Computed values

formula & case & functional & remark & mean electrostatic potential at layer 2's atoms minus layer 1's (from the bottom) [mV] & mean electrostatic potential at layer 3's atoms minus layer 2's (from the bottom) [mV] & mean electrostatic potential at layer 4's atoms minus layer 3's (from the bottom) [mV] \\
\hline
4L GaS (AbbA BccB CaaC BccB stacking) & sites lettered from the bottom, anions in capitals & DFT-LDA & not checked against measurements & -17.7 & -24.0 & 18.3 \\